Calculated properties

a free-standing (001) film of 6 cation layers cut from monoclinic (P21/c) HfO2, 2×1 cell, bare, doped with 1 Ce for Hf per 53 Å² cell, dopants in the second cation layer by r²SCAN on r²SCAN+rVV10 geometries (remark: the same calculation in r2SCAN+rVV10 missed its lab check) => segregation energy from the film's middle (negative if favorable) -0.138 eV per Ce